Computed values

monoclinic Bi$_6$MgO$_8$(SO$_4$)$_2$ (C2)
functional: DFT (r2SCAN)
effective electron mass at 5° to the ab-plane normal: 0.46 m_e
m$_e$*[010]: 0.49 m_e
electron effective mass at 5° from the a axis: 2.5 m_e